First-principles data

1. ordered CaSe0.25Te0.75 (Cmmm, #65), +3% uniaxial strain along [010]: r2SCAN maximum first-shell Te–neighbour separation r_max 3.293 Å, mean transverse normal strain -0.417 %
2. Cd4Hg2S3TeSe2 (Cm, #8), -1.2% biaxial strain in the (001) plane: r2SCAN maximum first-shell Te–neighbour separation r_max 2.805 Å, lattice strain perpendicular to the (001) planes 1.068 %